the reaction RhCp(CO)2* → Rh(CO)2* + (Cp)* on Rh(111) precovered with 3.8 NH per nm² (1.57 nm² cell) was studied in RPBE//rev-vdW-DF2 (remark: DFT didn't follow the whole path; the clean surface's value is doubtful; it binds differently on the clean surface), where its transition-state destabilisation relative to the clean surface, both energies referenced to the gas (positive = less stable) equals 0.82 eV.
Within ωB97M-V/C-PCM//B3LYP-D4, the aqueous reaction Si(OH)(CH3)(OSiH3)2 + HF → CH4 + SiF(OH)(OSiH3)2 (undissociated molecules at 1 mol/L in pure water, no explicit solvent) (remark: checked against only a few measurements) is found to have a free energy of reaction ΔGr (T = 25 °C) of -133.3 kJ/mol.
Within ωB97X-D3(BJ), gaseous nBuSH⁻ (doublet, in loosely held pieces, anion of: 1-butanethiol) (remark: the ion is at best metastable) is found to have a closest C-H distance of 1.096 Å, a shortest C-C distance of 1.488 Å and a closest S-H distance of 1.346 Å.
Ge at an interstitial site in MgO [Fm-3m] (in the lowest form on its migration path) was studied in DFT-PBEsol (remark: not checked against measurements), where its relaxation volume (charge state +2, electron reservoir at the VBM) equals 31.1 Å^3 and its relaxation volume (charge state +2, electron reservoir at the CBM) equals 50.6 Å^3.
Er_Hf at the 180° domain wall on (010) in polar orthorhombic Hf0.5Zr0.5O2 (space group Pca2_1) (with the tetragonal pattern reversed and the polar layers in register, which is locally Pbca, cations ordered in planes that alternate along c, charge -1, defect at (0, 0, 0) of the non-polar parent's cell, one defect per 53 Å² of wall, wall moving with oxygen crossing the cation plane) was studied in HSE06 on r2SCAN+rVV10 geometries (remark: not checked against measurements), where its domain-wall propagation barrier in the absence of the defect, at equal wall area equals 0.849 eV.
Within B3LYP-D4/C-PCM with no outer waters, [VOCl2(H2O)3]⁺(aq) (distorted octahedral, singlet) is found to have a d(V–Cl) of 2.209 Å, a V–O_oxo distance of 1.554 Å, a shortest V–O(water) distance of 2.076 Å and a maximum V–O(water) bond length of 2.266 Å.
Within ωB97M-V//ωB97X-D3(BJ), gaseous Ru(OAc)2 (name: bis(acetato)ruthenium) is found to have a ground state multiplicity M of 3.
Within r2SCAN ΔSCF on r2SCAN+rVV10 geometries, an F atom (in F3Si; bonded to Si; one of 2 alike) of reacted SiF4 (split into F3Si (on Al, F and O) and F (on Al)) on amorphous Al2O3 with a surface fluorine density of 7.2 nm⁻² (coverage 0.90 per nm²) (remark: its lab check passed, but had no case like this; one small patch, and a learned potential made the glass; the surface is metastable, as it has a lower form; other products may be lower) is found to have a F 1s BE (vs. E_vac of the adsorbate-free surface, one-point calibration to experiment) of 693.49 eV.
PFO* on Ru(0001) was studied in rev-vdW-DF2 (remark: this method missed its lab check), where its reaction energy of formation from gaseous H2O, PH3, HF and H2 equals -2.65 eV.
SiMe3(OMe) adsorbed on hydroxylated monoclinic ZrO2(-111), with 4.5 bridging OH per nm² (coverage 0.75 per nm², intact) was studied in r2SCAN+rVV10 (remark: a bond of the surface opens), where its length of the shortest adsorbate-to-surface O-Zr bond equals 2.38 Å, its largest Δr(Si–O) upon adsorption equals 0.056 Å and its largest Δr(C–O) upon adsorption equals 0.041 Å.
The reaction O-H* + AsH3 → O-AsH2* + H2 on dried a-SiO2 substrate with strained Si exposed at the surface and free OH at 1.4 groups/nm² (1.45 nm² cell, gas at 10 Pa) was studied in transition-state theory on rev-vdW-DF2//r2SCAN+rVV10 (remark: this method missed its lab check on sticking probabilities; one patch of a glass that a learned potential made; the slab has a lower form; with estimated vibrations), where its log10 of the forward rate constant from the adsorbed state (s⁻¹) at 250 °C equals -9.4.
A freestanding 0.49 nm thick membrane with (110) surface orientation, made of ZrN [Fm-3m] (3 atomic layers, 300 K, current along [1-10]) was studied in DFT-r2SCAN (remark: not checked against measurements; magnetic here, unlike the bulk, perhaps spuriously), where its ballistic conductance per unit width G/W equals 5.20 G₀/nm, its Sharvin conductance per unit cross section GSh/A equals 0.829 ×10¹⁵ S/m², its ballistic conductance per unit area normalised by its bulk value equals 0.735, its bulk-normalized conductivity (CRTA, same τ as bulk) equals 0.412 and its majority-spin fraction of the ballistic conductance equals 64 %.